bare Ru(0001), ordered monolayer of the thiol C11H24S (R-SH → RS* + ½ H2, R = undecyl), 5.29 molecules per nm², 1 per cell by r2SCAN+rVV10 on rev-vdW-DF2 geometries (remark: not checked against measurements) → reaction energy per molecule relative to the uncoated surface and gas-phase molecules (negative = favorable) -3.12 eV, bare-substrate work function 5.16 eV
pristine (111) face of Cu2O, ordered monolayer of the thiol C10H5F17S (R-SH → RS* + H*, R = 1H,1H,2H,2H-perfluorodecyl, H* on a surface anion), 1.61 molecules/nm², 1 per cell by rev-vdW-DF2 (remark: not checked against measurements; a non-stoichiometric surface may be more stable; includes a rearrangement of the surface) → reaction energy per molecule relative to the uncoated surface and gas-phase molecules (negative = favorable) -2.55 eV, reaction energy per unit area relative to the uncoated surface and gas-phase molecules (negative = favorable) -4.1 eV/nm²
bare α-Al2O3(0001), ordered monolayer of the carboxylic acid C13H23F3O2 (R-COOH → RCOO* + H*, R = 12,12,12-trifluorododecyl, H* on a surface anion), 2.56 molecules per nm², 1 per cell by BEEF-vdW on rev-vdW-DF2 geometries (remark: not checked against measurements) → reaction energy per molecule relative to the uncoated surface and gas-phase molecules (negative = favorable) -3.00 eV
bare (100)-oriented copper surface, ordered monolayer of the thiol C8H18S (R-SH → RS* + ½ H2, R = octyl), 5.26 molecules/nm², 2 per cell by optB88-vdW on rev-vdW-DF2 geometries (remark: not checked against measurements; without the metal adatoms that real thiolates bind) → reaction energy per molecule relative to the uncoated surface and gas-phase molecules (negative = favorable) -2.21 eV
clean monoclinic HfO2(-111), ordered monolayer of the thiol C2H6S (R-SH → RS* + H*, R = ethyl, H* on a surface anion), 2.29 molecules/nm², 1 per cell by rev-vdW-DF2 (remark: not checked against measurements) → reaction energy per molecule relative to the uncoated surface and gas-phase molecules (negative = favorable) -1.61 eV, reaction energy per unit area relative to the uncoated surface and gas-phase molecules (negative = favorable) -3.7 eV/nm²
bare (110)-oriented tungsten surface, ordered monolayer of the alkyne C8H6 (R-C≡CH → RCC* + ½ H2, R = phenyl), 4.04 molecules/nm², 2 per cell by BEEF-vdW on rev-vdW-DF2 geometries (remark: not checked against measurements) → reaction energy per molecule relative to the uncoated surface and gas-phase molecules (negative = favorable) -3.53 eV, bare-substrate work function 5.07 eV
bare (110)-oriented molybdenum surface, ordered monolayer of the phosphonic acid C12H24F3O3P (R-PO(OH)2 → RPO3H* + ½ H2, R = 12,12,12-trifluorododecyl), 4.77 molecules/nm², 1 per cell by rev-vdW-DF2 (remark: not checked against measurements) → reaction energy per molecule relative to the uncoated surface and gas-phase molecules (negative = favorable) -3.80 eV, reaction energy per unit area relative to the uncoated surface and gas-phase molecules (negative = favorable) -18.1 eV/nm², bare-substrate work function 4.83 eV
pristine (100) face of TiN, ordered monolayer of the alkyne C6H10 (R-C≡CH → RCC* + ½ H2, R = butyl), 4.48 molecules/nm², 2 per cell by rev-vdW-DF2 (remark: not checked against measurements) → reaction energy per molecule relative to the uncoated surface and gas-phase molecules (negative = favorable) -0.56 eV, reaction energy per unit area relative to the uncoated surface and gas-phase molecules (negative = favorable) -2.5 eV/nm², bare-substrate work function 3.19 eV
bare anatase TiO2(101), ordered monolayer of the thiol C10H5F17S (R-SH → RS* + H*, R = 1H,1H,2H,2H-perfluorodecyl, H* on a surface anion), 2.58 molecules per nm², 1 per cell by r2SCAN+rVV10 on rev-vdW-DF2 geometries (remark: not checked against measurements; protons moved, so the layer isn't quite the equation's product) → reaction energy per molecule relative to the uncoated surface and gas-phase molecules (negative = favorable) -1.72 eV
bare Au(111), ordered monolayer of the thiol C12H26S (R-SH → RS* + ½ H2, R = dodecyl), 3.92 molecules per nm², 2 per cell by rev-vdW-DF2 (remark: not checked against measurements; without the metal adatoms that real thiolates bind; without the herringbone reconstruction) → reaction energy per molecule relative to the uncoated surface and gas-phase molecules (negative = favorable) -1.49 eV, reaction energy per unit area relative to the uncoated surface and gas-phase molecules (negative = favorable) -5.9 eV/nm²
β-phase Si3N4(0001) (areal densities: OH 6.0 nm⁻², NH 6.0 nm⁻²), ordered monolayer of the aminosilane C14H16F17NSi (O-H* + R-SiMe2(NMe2) → O-SiMe2R* + HNMe2, R = 1H,1H,2H,2H-perfluorodecyl), 2 molecules/nm², 1 per cell by rev-vdW-DF2 (remark: not checked against measurements) → reaction energy per molecule relative to the uncoated surface and gas-phase molecules (negative = favorable) -1.37 eV, reaction energy per unit area relative to the uncoated surface and gas-phase molecules (negative = favorable) -2.7 eV/nm²
bare (110)-oriented tantalum surface, ordered monolayer of the carboxylic acid C5H10O2 (R-COOH → RCOO* + ½ H2, R = butyl), 3.72 molecules/nm², 2 per cell by BEEF-vdW on rev-vdW-DF2 geometries (remark: not checked against measurements; a carboxylate has bent over, and binds through its carbon too) → reaction energy per molecule relative to the uncoated surface and gas-phase molecules (negative = favorable) -2.76 eV
pristine (10-10) face of GaN, ordered monolayer of the thiol C8H18S (R-SH → RS* + H*, R = octyl, H* on a surface anion), 2.43 molecules/nm², 2 per cell by rev-vdW-DF2 (remark: not checked against measurements) → reaction energy per molecule relative to the uncoated surface and gas-phase molecules (negative = favorable) -3.24 eV, reaction energy per unit area relative to the uncoated surface and gas-phase molecules (negative = favorable) -7.9 eV/nm²
α-cristobalite SiO2(101) with 4.9 single silanols per nm², ordered monolayer of the silanetriol C7H10O3Si (O-H* + R-Si(OH)3 → O-Si(OH)2R* + H2O, R = benzyl), 2.45 molecules per nm², 1 per cell by BEEF-vdW on rev-vdW-DF2 geometries (remark: not checked against measurements; the silanes aren't cross-linked) → reaction energy per molecule relative to the uncoated surface and gas-phase molecules (negative = favorable) -0.96 eV
bare rutile SnO2(110), ordered monolayer of the thiol C12H26S (R-SH → RS* + H*, R = dodecyl, H* on a surface anion), 3.11 molecules/nm², 2 per cell by BEEF-vdW on rev-vdW-DF2 geometries (remark: not checked against measurements; sensitive to the slab's thickness) → reaction energy per molecule relative to the uncoated surface and gas-phase molecules (negative = favorable) -2.20 eV
bare (0001)-oriented cobalt surface, ordered monolayer of the amine C18H39N (R-NH2 → RNH2*, R = octadecyl), 3.81 molecules/nm², 1 per cell by r2SCAN+rVV10 on rev-vdW-DF2 geometries (remark: not checked against measurements) → reaction energy per molecule relative to the uncoated surface and gas-phase molecules (negative = favorable) -2.37 eV, bare-substrate work function 5.11 eV